Calculated properties

We ran HISS on Be on Ga's site next to a vacancy of N in wurtzite GaN (P63mc) (net spin 1 μB at charge +1 and 0 μB at charge 0) (remark: one charge is never the lowest (negative U); such values missed their lab check) and found that its vertical PL energy, conduction band electron captured by the defect at q = +1 is 1.61 eV, its optical ionization energy (vertical) for electron detrapping from charge 0 is 3.71 eV, its photon energy of vertical emission on hole capture at charge 0, if radiative is 0.35 eV and its vertical photoionisation energy for hole release from charge state +1 is 2.44 eV.
When the (W(Hf) + H(i)) complex in HfZrO4 (Pc) (net spin 1 μB at charge 0 and 2 μB at charge -1, in a metastable form at charge -1) is calculated with DD-r²SCAN (remark: such values missed their lab check), the vertical PL energy, conduction band electron captured by the defect at q = 0 is 0.13 eV and the optical ionization energy (vertical) for electron detrapping from charge -1 is 3.30 eV.
When the (N(C) + V(C)) complex in 4H-SiC (P63mc) (on the hexagonal site of C and the quasi-cubic site of C, net spin 1 μB at charge 0 and 0 μB at charge -1) is calculated with r²SCAN (remark: such energies were too low in their lab check), the vertical PL energy, conduction band electron captured by the defect at q = 0 is 0.38 eV, the optical ionization energy (vertical) for electron detrapping from charge -1 is 1.33 eV, the photon energy of vertical emission on hole capture at charge -1, if radiative is 1.28 eV and the vertical photoionisation energy for hole release from charge state 0 is 2.23 eV.